First-principles data

DFT-r2SCAN run on BaSr2O3 [C2/m, monoclinic] (remark: doubtful) finished: me* = 0.52 m0
r²SCAN-L run on Mg2HgZn2Se5 [I-4m2] finished: me* = 0.15 m0
rev-vdW-DF2 run on LaH2Br [R-3m] finished: me* = 2.90 m0
rVV10 run on C6H4N2O [P2_1/c, monoclinic], at a pressure of 0.5 GPa (remark: doubtful: the result may have an error that comes from the set-up or the analysis) finished: me* = 7.73 m0
DFT (LDA) run on BeHgSi2As4 [I-4, tetragonal] (remark: doubtful) finished: me* = 0.09 m0
mBJ run on KAgHgS2 [C2/m, monoclinic] finished: me* = 0.38 m0
DFT-PBEsol run on SrPb2SnTe3S [Pm, monoclinic] (remark: doubtful) finished: me* = 0.20 m0
SCAN+rVV10 run on Ga2TeSe4 [I4/m, tetragonal], +2% [001] uniaxial strain finished: me* = 0.23 m0
DFT-r2SCAN run on AgZnNbO4 [C2, monoclinic], C2-type ordering finished: me* = 2.05 m0
DFT-PBEsol run on K4CuBr5 [R3m, rhombohedral] finished: me* = 0.48 m0
DFT-PBEsol run on CsRb2CdF5 [Immm, orthorhombic], (100) in-plane biaxial strain of -0.75% finished: me* = 0.49 m0
DFT-HSE06 run on InLiO2 [P6_3/mmc, hexagonal] finished: me* = 0.34 m0
optB88-vdW run on cubic PbHfO3 [Pm-3m] finished: me* = 0.28 m0
DFT-PBEsol run on K2GeBr4 [I4/mmm, tetragonal] finished: me* = 0.16 m0
HSE06+D3 run on C10H8N2S2 [P21/c], at 1.5 GPa finished: me* = 1.29 m0
DFT-r2SCAN run on PbCd2SeTe2 [P3m1], at 1 GPa (remark: doubtful) finished: me* = 0.69 m0